Ge2 La1 Ru2 Si4 Y1 (space group Amm2) by r2SCAN+SOC => formation energy -0.7 eV/atom
Cl6 Cs2 Mg1 Pb1 (space group Fm-3m) by PBEsol+D3(BJ) (remark: doubtful: it includes the strain energy of another functional's geometry) => formation energy -2.0 eV/atom
Ga2 In3 P7 Tl2 (space group R3m) by GGA-PBEsol => formation energy -0.1 eV/atom
H6 Li1 Na1 O6 Pt1 (space group P3) by r²SCAN (remark: doubtful: it includes the strain energy of another functional's geometry) => formation energy -1.2 eV/atom
Ag4 Pd1 Sc1 (space group F-43m) by HSE => formation energy -0.1 eV/atom
Ag3 F3 O3 W1 (space group R3) by r²SCAN => formation energy -1.7 eV/atom
ordered Hf0.5Zr1.5Pt (space group P4mm) by r²SCAN => formation energy -0.8 eV/atom
Ge1 Hf1 O3 (space group R3m) by GGA-PBEsol => formation energy -2.6 eV/atom
O1 S5 Zn6 (space group Pm) by MACE-MPA-0 (machine-learned potential) => formation energy -0.9 eV/atom
C1 V1 Zr1 (space group Cmmm) by PET-MAD-S 1.6 (machine-learned potential) => formation energy -0.6 eV/atom
Hf2 S3 Te3 Zr1 (space group P3m1) by r2SCAN+rVV10 => formation energy -1.4 eV/atom
Ca1 Li1 Sb1 (space group I4/mmm) by HSE => formation energy -0.9 eV/atom
B4 Ca1 Nb1 (space group P6/mmm) by optB88-vdW => formation energy -0.6 eV/atom
Br2 Cl1 F4 I1 K4 (space group Amm2) by SevenNet-l3i5 (machine-learned potential) => formation energy -1.9 eV/atom
As3 N1 Y4 (space group Pm-3m) by optB86b-vdW => formation energy -1.4 eV/atom
Pd3CuGa2 (space group P4/mmm) by r2SCAN-L => formation energy -0.4 eV/atom
Al1 Cr1 Mn1 (space group P4/nmm) by HSE => formation energy 0.8 eV/atom
N1 Sc1 Zr3 (space group Pm-3m) by r2SCAN+rVV10 => formation energy -0.8 eV/atom
Ag3 Mo1 Ru3 Ta1 (space group P-6m2) by r2SCAN+D3(BJ) => formation energy 0.3 eV/atom
HfZr3B4 (space group Cm) by r2SCAN+SOC (remark: doubtful: it includes the strain energy of another functional's geometry) => formation energy -0.7 eV/atom
AgGeSiP3 (space group Cm) by PET-OMAD-S (machine-learned potential) => formation energy -0.1 eV/atom
Ba1 H6 Mg2 (space group P4/mmm) by HSE => formation energy -0.4 eV/atom
Ca1 Mg3 (space group P6_3/mmc) by HSE (remark: doubtful: it includes the strain energy of another functional's geometry) => formation energy 0.0 eV/atom
Ni2 Rh1 Ti3 (space group P4/mmm) by r²SCAN => formation energy -0.5 eV/atom
Au3 Zr1 (space group I4/mmm) by GGA-PBEsol => formation energy -0.5 eV/atom
Ag2 Hf1 Se5 Sr2 (space group C2/m) by r²SCAN => formation energy -1.4 eV/atom
Au3 Si1 (space group P6_3/mmc) by r2SCAN-L => formation energy 0.3 eV/atom
I4 K2 Pb1 (space group C2/m) by AM05 => formation energy -1.3 eV/atom
stannite Cu2HgSnSe4 (space group I-42m) by GGA-PBEsol => formation energy -0.3 eV/atom
In2 S2 Se1 (space group I4_1md) by GGA-PBEsol => formation energy -0.5 eV/atom
AgSn2P3 (space group Cc) by PET-OMat-S (machine-learned potential) => formation energy 0.0 eV/atom
Al1 C1 O1 Y1 (space group R-3m) by HSE => formation energy -1.8 eV/atom